DFT results

Compound; System; Theory; Remark; Bond length d(C-H) [Å]; Shortest C–C bond length [Å]; Longest C–C bond length [Å]; z − z(top heavy atom of the adsorbate-free surface) [Å]
a-SiO₂ (4.1 OH/nm²); "C atom (in a molecule with no bond to the surface; bonded to H and 2 C) of intact adsorbed hexafluoroacetylacetone (enol), coverage 0.69 × 10¹⁴ cm⁻²"; r²SCAN+rVV10; "one small patch, and a learned potential made the glass; the surface is metastable, as it has a lower form"; 1.08; 1.37; 1.41; 0.8